DFT results

At the r2SCAN+rVV10 level, Fd3̄m lanthanum zirconate (110) with a Fm3̄m copper(110) overlayer shows a shortest interatomic distance across the interface of 1.91 Å and an interface dipole (ID) of 1.59 eV.

At the r2SCAN+rVV10 level, thallium(0001) in contact with indium tantalate (010) (wolframite structure) (remark: this method failed a lab check: a work of adhesion's change between two substrates) shows a reversible work per unit area to separate the interface into two free surfaces of 0.680 J m⁻², a Wad (capped at 2γ_metal) of 0.677 J m⁻² and an equilibrium wetting angle θeq of 63.7 °.

At the r2SCAN+rVV10 level, P21/c Sr2B2O5(001) on P42/nmc ZrO2(001), fit 2 shows a work per unit area to separate the interface into two free surfaces of 1.13 J m⁻², a shortest interatomic distance across the interface of 2.21 Å and an interface dipole (ID) of -2.76 eV.

According to r2SCAN+rVV10, Pca2₁ hafnium oxide (100) with a Fm3̄m yttrium nitride (100) overlayer has a work per unit area to separate the interface into two free surfaces of 1.87 J m⁻², a shortest interatomic distance across the interface of 2.24 Å and an interface dipole (ID) of -2.00 eV.

According to r2SCAN+rVV10 with HSE06 band edges, R-3m AgScO2(0001) on Cmc21 BaMgF4(010) has a valence band lineup (film measured from the substrate) of 4.34 eV and a conduction band lineup (film measured from the substrate) of -1.60 eV.

At the r2SCAN+rVV10 with HSE06 band edges level, Fm3̄m lead selenide (110) with a F4̄3m beryllium selenide (110) overlayer shows a valence band lineup (film measured from the substrate) of -0.184 eV and a conduction band lineup (film measured from the substrate) of 2.84 eV.

At the HSE06 with spin-orbit coupling level, Bi₄Ta₂O₁₁ [P1̄, triclinic] shows an Eg (HSE06+SOC) of 3.65 eV, a HSE06 spin-splitting energy ΔE at the VBM of 0.000 meV, a VBM k-linear spin-splitting strength (HSE06+SOC) of 0.00 eV Å, a Rashba-like share of the spin pattern at the top of the valence band (HSE06 hybrid functional) of 0.00 %, a conduction-band-edge spin splitting calculated with HSE06 of 0.000 meV and a linear spin-splitting coefficient at the conduction band minimum (HSE06) of 0.00 eV Å.

According to DFT (r2SCAN), Sc₂NiAl₈ [P4/mmm, tetragonal] has a density of 3.35 g/cc, a signed distance to the hull of all other phases (positive above) of 4 meV per atom, an E_coh per atom of 4.27 eV per atom and a density of states at the Fermi energy of 0.28 per eV per atom.

At the r2SCAN+rVV10 level, Fm3̄m gold(100) with a Pnma dicobalt silicide (001) overlayer, fit 4 shows a work per unit area to separate the interface into two free surfaces of 2.89 J m⁻², a shortest interatomic distance across the interface of 2.40 Å and a junction contact potential of -0.386 eV.

At the r2SCAN+rVV10 with HSE06 band edges level, the tantalum nitride (100)/1L WSSe (Se side down) contact (remark: this method failed a lab check: a barrier's change between two contacts, against spectra) shows an electron injection barrier of 0.433 eV and a hole injection barrier of 1.50 eV.

At the r2SCAN+rVV10 level, C2/m indium disilicate (010) with an I4/mmm molybdenum disilicide (001) overlayer (remark: this method failed a lab check: work of separation) shows a work per unit area to separate the interface into two free surfaces of 2.33 J m⁻².

According to r2SCAN+rVV10, I4/mmm Ba₄Sb₂O(101) with a C2/m arsenic telluride (001) overlayer has a work per unit area to separate the interface into two free surfaces of 0.813 J m⁻², a shortest interatomic distance across the interface of 2.63 Å and an interface dipole (ID) of 2.06 eV.